compound; space group; case; method; ΔE_f [eV per atom]
LaMg3N3; P6_3/m, no. 176; -; r2SCAN; -0.96
α-Pa; -; nonmagnetic calculation; r2SCAN; 0.00
V3F7; C2/c, no. 15; -; r2SCAN+rVV10; -3.16
Pb4Fe2O7; C2/m, no. 12; -; r2SCAN+U; -1.37